Calculated properties

BaPdSi₃ (100) surface in I4mm by r2SCAN → surface formation energy 0.78 J/m²
BaMg2Sb2 in P-3m1 by r2SCAN → bulk elastic modulus 40 GPa
GaSiSe in R-3m by r2SCAN → shallow-donor binding energy in the hydrogenic effective-mass approximation 26.3 meV, donor Bohr radius 29.9 Å, effective static dielectric constant seen by a point charge 9.2
FeGaAl in Pmmm by r2SCAN → volume 15.4 Å^3/atom